Computed values

Calculations on (111) cleavage through a layer of substitutional Zn on Ir sites in cubic iridium [Fm$\bar{3}$m] (3.91 Zn atoms/nm² (1 per 4 primitive surface cells), charge-neutral supercell, cleaved between atomic layers 2.22 Å apart) with RPBE on rescaled r2SCAN geometries (remark: the same calculation in r2SCAN missed its lab check) yield a change in the relaxed work of separation per Zn atom (its segregation energy from the crystal to the new surface, negative if it embrittles) of -0.33 eV and a relative change in the relaxed work of separation (from the pure crystal's) of -4.9 %.